| crystal | symmetry | case | method | remark | highest zone-center phonon frequency [cm⁻¹] |
|---|---|---|---|---|---|
| tetragonal AuPd₂In intermetallic | I4/mmm, tetragonal | - | PET-OMAD-S (machine-learned potential) | without LO-TO splitting | 184 |
| CoNiCuAl2 | P3m1 | +4.5% shear strain between [0001] and [1-100] | HSE06 | without LO-TO splitting | 397 |
| monoclinic Cs₂Al₂As₂S | C2/m, monoclinic | - | PET-OMat-S (machine-learned potential) | without LO-TO splitting | 385 |
| monoclinic cesium gold copper arsenide Cs₄AuCuAs₂ | C2/m, monoclinic | - | PBEsol | without LO-TO splitting | 267 |